PdPt4Ni3 [I4/mmm], +0.5% isotropic strain within the (110) plane by DFT-r2SCAN => magnetic moment per atom 0.59 μ_B/atom
Zr2MnPt9 [P4/mmm] by HISS => magnetic moment per atom 0.51 μ_B/atom
CoPd5 [R32], at 12 GPa by PBEsol+SOC => magnetic moment per atom 0.63 μ_B/atom
C10H24Cu2N4O8 [P-1], under 2 GPa pressure by rev-vdW-DF2+U (remark: not the ground state) => magnetic moment per atom 0.04 μ_B/atom
cesium vanadium trichloride [P6_3/mmc], +0.5% isotropic strain within the (0001) plane by DFT-r2SCAN (remark: doubtful: the run may have ended in a false, metastable or unconverged electronic or spin state) => magnetic moment per atom 0.45 μ_B/atom
Mn3Sn [P63/mmc], at 2 GPa by HSE12s => magnetic moment per atom 2.86 μ_B/atom
LaNi2S4 [I41/a], spins ferromagnetic by PBEsol+U => magnetic moment per atom 0.11 μ_B/atom
MnAu2In [Pmmm] by HISS => magnetic moment per atom 0.00 μ_B/atom
LaCr4Se8 [R-3m], ferromagnetic order by HSEsol => magnetic moment per atom 0.86 μ_B/atom
Ca2Co3Ag [R-3m] by DFT (LDA) => magnetic moment per atom 0.53 μ_B/atom
TaWIr3Co3 [Amm2] by DFT-HSE06 => magnetic moment per atom 0.40 μ_B/atom
Fe6InGe [P4/mmm], on the lattice of Fe6AlGe by DFT-PBEsol => magnetic moment per atom 1.65 μ_B/atom